DFT results

MS-PBEl run on AsCdPSn [I212121, orthorhombic] finished: DOS near E_F (about ±0.4 eV) = 0.075 states/eV per atom, mixing enthalpy with respect to P-4m2 CdSnAs2 and P-4m2 CdSnP2 = 2.572 meV per atom
r2SCAN+SOC run on Cd4S5Sn [I4/mmm, tetragonal] (remark: doubtful: it includes the strain energy of another functional's geometry) finished: formation energy from the elements = -0.7 eV/atom